Computed values

Within r²SCAN, Ba2CuPdO4 in C2/m is found to have a net magnetic moment of 0.0 μB per atom. Within PBE+U linear response, Cl6CoCs2V in P-3m1 (transition: Néel) is found to have a Curie-Weiss temperature by linear response of -298 K, a magnon bandwidth by linear response of 59 meV and a magnon speed by linear response of 25.9 km/s.